DFT results

Task: estimate the ωB97X-D3(BJ) result for gaseous PO(OH)2 (name: dihydroxooxophosphorus).
Answer: P Hirshfeld charge 0.43 e, Hirshfeld atomic charge of the terminal O on the P centre -0.39 e, partial charge per OH ligand by Hirshfeld partitioning -0.02 e, Hirshfeld spin density on P 0.58, Hirshfeld spin density on the terminal O of the central P atom 0.20 and Hirshfeld spin per OH ligand 0.11

Q: What does r2SCAN give for a native scandium interstitial in orthorhombic ScSi (Cmcm, No. 63) (remark: not checked against measurements; uses lower magnetic states in which it wasn't relaxed)?
A: The pressure derivative of the migration enthalpy, ∂H_m/∂p, for hops along c is 3.5 Å^3, the Vineyard prefactor of the jump rate, c-axis hop is 2.7 THz and the magnitude of the imaginary frequency at the saddle point along c is 2.7 THz.

Q: What does CCSD(T)//ωB97X-D3(BJ) give for the gas-phase electron-impact dissociative ionization e + CClBrI → CBrI⁺ + Cl + 2e (remark: not checked against measurements)?
A: The minimum energy thermochemically required for the reaction at 0 K is 11.39 eV.

Q: What does r2SCAN+rVV10//rev-vdW-DF2 give for the reaction CH3C(O)NCH2* + O* → CH3C(O)NCH* + OH* on Ir(111) (remark: the same calculation in rev-vdW-DF2 missed its lab check)?
A: The ΔE‡ from the separately adsorbed reactants is 1.53 eV.

Task: estimate the r2SCAN+rVV10 result for the reaction SiH2Cl2(g) → SiHCl2* + H* (dissociative adsorption) at the two atoms of one dimer (bare Si and bare Si) on clean strained Si(001)-(2×1), ε_∥ = +3.0% (2.51 nm² surface cell).
Answer: interatomic distance of the newly created Si-Si bond in the reaction product 2.32 Å and bond distance of the new H-Si bond in the product state 1.49 Å

Task: estimate the optB88-vdW//rev-vdW-DF2 result for the reaction Ti(CH3CH(CH3)O)3* → Ti(CH3CH(CH3)O)2* + CH3CH(CH3)O* on Al-terminated γ-TiAl(110) (remark: the same calculation in rev-vdW-DF2 missed its lab check; the program warned about an electronic state).
Answer: energy barrier for the surface reaction from the adsorbed initial state 0.90 eV

Q: What does ωB97M-V//ωB97X-D3(BJ) give for electron-impact ion-pair formation of S⁺ and Br⁻ from gas-phase SBr (remark: not checked against measurements)?
A: The minimum energy thermochemically required for the reaction at 0 K is 9.65 eV.

Task: estimate the rev-vdW-DF2//r2SCAN+rVV10 result for WF6 adsorbed on α-cristobalite SiO2(101) with 4.9 F per nm² (coverage 0.61 per nm², intact) (remark: not checked against measurements).
Answer: energy of adsorption, negative when adsorption is favorable -0.21 eV

Task: estimate the r2SCAN+rVV10 result for the reaction O-[C6H11]* + MoCl5 → O-MoCl4* + [C6H11]Cl at a full inhibitor layer of 3-hexyne (bound by hexyne + H* → C6H11*; 2.5 per nm²), less one molecule per cell, on amorphous HfO2 with 6.7 OH per nm² (1.19 nm² cell) (remark: one patch of a glass that a learned potential made).
Answer: Bader charge on the reacting O atom in the transition state -1.06 e, Bader charge on the reacting C atom in the transition state -0.30 e, Bader charge on the reacting Mo atom in the transition state 2.26 e and Bader charge on the reacting Cl atom in the transition state -0.53 e

Task: estimate the LC-ωPBE-D3(BJ)/SMD//B3LYP-D4 result for hydrolytic Si–O cleavage facilitated by aqueous ethylenediamine in a Si(OSiH3)2(OH)-OSiH3 cluster representing SiO2 (explicit solvation by 3 further H2O, 1 mol dm⁻³ etchant, by an associative mechanism) (remark: this method missed its lab check; in ωB97M-V/SMD it lies below a neighboring minimum, so is no barrier from that side).
Answer: relative free energy of the second transition structure (H transfer) at 25 °C, with the sum of the isolated reactants set to zero 33.3 kJ mol⁻¹

Q: What does HSE06-D3(BJ)//r2SCAN+rVV10 give for the etch step (*Ge)2(*GeH)Si(OH) + HF(g) + H2O(g) → (*Ge)2(*GeH)SiF + H2O(g) + H2O(g) (HF replacing OH, with H2O as the proton's relay) on (100) surface of Si0.5Ge0.5 whose dimers each carry OH on silicon and H on germanium, on alternate sides of the row (Si site, starting coordination 1 O (1.66 Å) + 3 Ge (2.39, 2.39, 2.46 Å), rupture of the 1.66 Å bond, lateral cell area 1.22 nm²) (remark: not checked against measurements; one random arrangement of the alloy)?
A: The energy of co-adsorption of both molecules prior to reaction (exothermic negative) is -1.19 eV, the net energy change from isolated reactants to isolated products is -0.33 eV, the reaction energy before product desorption (relative to isolated reactants) is -1.08 eV and the ΔE for desorbing both volatile reaction products is 0.74 eV.

Task: estimate the scalar-relativistic PBE0 result for an isolated pair of neutral Be and Pb atoms (lowest electronic state found, relative to the separate atoms) (remark: not checked against measurements; lacks spin-orbit coupling, which matters here).
Answer: interaction energy at a separation of 1.4 Å 10.81 eV, interaction energy at a separation of 1.5 Å 7.033 eV, interaction energy at a separation of 1.6 Å 4.344 eV, interaction energy at a separation of 1.8 Å 1.098 eV, interaction energy at a separation of 2 Å -0.433 eV and interaction energy at a separation of 2.2 Å -1.043 eV

Q: What does scalar-relativistic r2SCAN give for a neutral Ar atom interacting with a neutral Ge atom in vacuum (pair potential normalized to the Coulomb repulsion of the bare nuclei, lowest electronic state obtained) (remark: not checked against measurements)?
A: The φ(r = 0.5 Å) is 0.0676, the φ(r = 0.6 Å) is 0.0440, the φ(r = 0.7 Å) is 0.0300, the φ(r = 0.8 Å) is 0.0216, the φ(r = 0.9 Å) is 0.0161 and the φ(r = 1 Å) is 0.0120.

Task: estimate the LDA result for Ce-doped polar orthorhombic HfO2 (Pca2₁) with Ce on 12.5% of cation sites (fully relaxed, single Hf28Ce4O64 SQS) (remark: not checked against measurements).
Answer: direction-averaged optical permittivity 5.52

Q: What does LAK on r2SCAN geometries give for an O atom (neighbours Ga at 1.87 Å (which has 4 O), Zn at 1.88 Å (4 O), Zn at 1.92 Å (3 O); 2.94 Å from the defect) at an O vacancy (charge +1; the missing O was bonded to 3 In and 1 Zn; nearest metals In at 1.8 Å, Zn at 1.9 Å, In at 2.5 Å, In at 2.6 Å and Ga at 3.5 Å) in amorphous InGaZnO4 (a-InGaZnO4) (remark: a learned potential made the glass; this form is never the stable one in HSE06)?
A: The s-projected atomic spin population (PAW sphere) is 0.006 electrons and the n_p↑ − n_p↓ within the atomic PAW sphere is 0.055 electrons.

Q: What does PBEsol ΔSCF on r2SCAN+rVV10 geometries give for an O atom (bonded to H, and to 3 Rh of the surface) of intact adsorbed OH on clean (111) surface of rhodium (coverage 1.01 × 10¹⁴ cm⁻²) (remark: not checked against measurements)?
A: The E_B(O 1s) + Φ(adsorbate-free surface) − E_B(O 1s of O bonded to 2 H in gas-phase H2O) is -3.15 eV.

Task: estimate the rev-vdW-DF2//r2SCAN+rVV10 result for the reaction BCl3 → BCl2* + Cl* (dissociative adsorption) on bare Cu(111) (0.88 nm² cell) (remark: not checked against measurements).
Answer: energy of adsorption before reaction, with negative values for bound states -0.34 eV, reaction energy ΔE, separated reactants → product -0.52 eV and E(product, best site found) − E(separated reactants) -0.62 eV

Q: What does r2SCAN+rVV10 give for a shorted BaTiO3 FeCAP (P4mm phase, (001) orientation) with RuO2-terminated SrRuO3(001) on both sides (17 cation planes with BaO outermost, ε_biaxial = -1%, SrRuO3 (Pm-3m perovskite) strained to the film's in-plane cell, sharp-interface monodomain model, planes indexed across the film from the tail to the head of P) (remark: not checked against measurements)?
A: The average atoms-in-molecules (AIM) charge per cation in cation layer 7 is 1.56 e, the average atoms-in-molecules (AIM) charge per cation in cation layer 8 is 2.30 e, the average atoms-in-molecules (AIM) charge per cation in cation layer 9 is 1.56 e, the average atoms-in-molecules (AIM) charge per cation in cation layer 10 is 2.29 e, the average atoms-in-molecules (AIM) charge per cation in cation layer 11 is 1.56 e and the average atoms-in-molecules (AIM) charge per cation in cation layer 12 is 2.30 e.

Task: estimate the PBE0-D3(BJ)/SMD//B3LYP-D4 result for the aqueous cleavage of the Si-O bond of Si(OH)3-OH by acetic acid (explicit solvation by 3 further H2O, 1 mol dm⁻³ etchant, by an associative mechanism) (remark: this method missed its lab check; the change with temperature is unreliable).
Answer: base-10 logarithm of the per-bond Eyring rate in s⁻¹ at 80 °C and an etchant concentration of 1 mol L⁻¹ 1.6

Q: What does r2SCAN+rVV10 give for Hf_W + H adatom pair in a suspended 2H-WS2 monolayer (remark: the same atoms are lower as another defect; not checked against measurements)?
A: The binding energy E_b (neutral defects, positive means attraction) is 1.53 eV.

Q: What does LAK on r2SCAN geometries give for an In atom (bonded to 5 O; 3.97 Å from the defect) at an O vacancy (charge +2; the missing O was bonded to 3 Ga; nearest metals Ga at 1.9 Å, Ga at 1.9 Å, Ga at 2.4 Å, Zn at 2.7 Å and Zn at 3.1 Å) in In-Ga-Zn oxide (amorphous, 1:3:2 metal atomic ratio) (remark: such values missed their lab check, which had only other elements; a learned potential made the glass)?
A: The C_Q(¹¹⁵In) is -135 MHz.

Task: estimate the HSE06 + transition-state theory with r2SCAN prefactors result for V_O defect in amorphous Ga2O3 (structure 5, 180 atoms per cell) (remark: a learned potential made the glass; not checked against measurements).
Answer: trap-limited defect diffusivity at 100 °C as log10(D in cm²/s), E_F at the CBM, trapping in charge state 0 -33.5, trap-limited defect diffusivity at 200 °C as log10(D in cm²/s), E_F at the CBM, trapping in charge state 0 -26.5, trap-limited defect diffusivity at 300 °C as log10(D in cm²/s), E_F at the CBM, trapping in charge state 0 -21.9 and trap-limited defect diffusivity at 400 °C as log10(D in cm²/s), E_F at the CBM, trapping in charge state 0 -18.7

Q: What does a mean-field microkinetic model on rev-vdW-DF2 (worse than guessing on published processes) give for thermal atomic layer deposition of IrAl from Ir(CH2CHCH2)(CO)3, followed by Al(CH3)3 and then H2, on the mixed Al/Ir-terminated IrAl(110) surface (doses: 10 Pa for 2 s then 100 Pa for 10 s then 100 Pa for 10 s, with 5 s purges) (remark: this model missed its lab check; growth from the precursor alone may be false; the model has no sink for the precursor's carbon, so any that stays limits growth; self-limited growth, off the film's composition)?
A: The net growth per cycle of aluminum at a deposition temperature of 200 °C is 0.041 atoms/nm² and the net growth per cycle of iridium at a deposition temperature of 200 °C is 4.0 atoms/nm².

Task: estimate the harmonic transition-state theory on r2SCAN+rVV10//rev-vdW-DF2 result for *C2H2 + *O → *CHC + *OH on Ru(10-11) (remark: the same calculation in rev-vdW-DF2 missed its lab check on barriers).
Answer: log10(k_f/s⁻¹) at 200 °C, per site at unit coverages -0.3, log10(k_f/s⁻¹) at 300 °C, per site at unit coverages 2.1, log10(k_f/s⁻¹) at 400 °C, per site at unit coverages 3.7 and log10 k_b (s⁻¹ per site, unit coverages) at 300 °C 3.8